Computed values

| compound | symmetry | theory | result | experiment |
|---|---|---|---|---|
| Cd₃SSeTe | P3m1, No. 156 | r2SCAN | ρ 6.693 g/cc; mean nearest-neighbor separation 2.842 Å; cell length a 4.052 Å; c lattice constant 10.05 Å; average distance from the Cd site to its 6 nearest neighbors 2.880 Å | - |
| elemental silicon | Pm-3m, No. 221 | PBEsol | ρ 2.946 g/cc; mean nearest-neighbor separation 2.511 Å; cell length a 2.511 Å; average distance from the Si site to its 6 nearest neighbors 2.511 Å | Si (phase not stated): density 2.33 g/cm³ (77 K) |
| WTiN | P3m1, No. 156 | PBEsol | ρ 11.39 g/cc; mean nearest-neighbor separation 2.075 Å; cell length a 2.980 Å; c lattice constant 4.658 Å; average distance from the N site to its 6 nearest neighbors 2.084 Å | - |
| lithium metatitanate | C2/c, No. 15 | PBE | ρ 3.435 g/cc; mean nearest-neighbor separation 1.999 Å; cell length a 5.224 Å; b-axis length 8.634 Å; c lattice constant 5.090 Å; angle β between the conventional lattice vectors a and c 112.4 degrees | Li2TiO3 (β, C2/c): density 3.413 g/cm³ (ceramic, biphasic sample, nominal 20 mol% Li2TiO3 in Li4SiO4, XRD Rietveld refinement) |